DFT results

VASP (r2SCAN) with the Fermi model gives Si wafer with 4×10¹⁸ atoms/cm³ B in the bulk and 1×10²¹ atoms/cm³ P initially in the top 20 nm after a 1250 °C, 0.008 s drive-in a junction shift due to drive-in of 22.7 nm, a sheet resistance R_sq of 156 Ω/sq, a slope of the dopant profile at the junction of 2.05 nm/decade and an active dopant concentration at zero depth of 33.8 10¹⁹ cm⁻³. Our DFT code (PBEsol) gives a layer of silicon 35 nm thick, doped with 3×10²⁰ cm⁻³ arsenic on a substrate with 1×10¹⁸ cm⁻³ boron and held at 1250 °C for 0.05 s with the interstitial concentration scaled by a factor of 5 a junction shift due to drive-in of 10.6 nm, a sheet resistance R_sq of 152 Ω/sq, a slope of the dopant profile at the junction of 1.56 nm/decade and an active dopant concentration at zero depth of 24.6 10¹⁹ cm⁻³. Our DFT code (PBEsol) predicts that 20 nm of silicon doped to 4×10²⁰ cm⁻³ with arsenic over a background gallium concentration of 1×10¹⁷ cm⁻³ following a 0.02 s anneal at 1250 °C has a junction shift due to drive-in of 4.88 nm, a sheet resistance R_sq of 280 Ω/sq, a slope of the dopant profile at the junction of 0.475 nm/decade and an active dopant concentration at zero depth of 22.2 10¹⁹ cm⁻³. Our DFT code (PBEsol) predicts that 20-nm-thick silicon film containing 1×10²¹ phosphorus atoms/cm³ on a wafer with 1×10¹⁷ gallium atoms/cm³ after heat treatment at 1150 °C for 0.05 seconds has a junction shift due to drive-in of 11.7 nm, a sheet resistance R_sq of 210 Ω/sq, a slope of the dopant profile at the junction of 0.870 nm/decade and an active dopant concentration at zero depth of 32.5 10¹⁹ cm⁻³.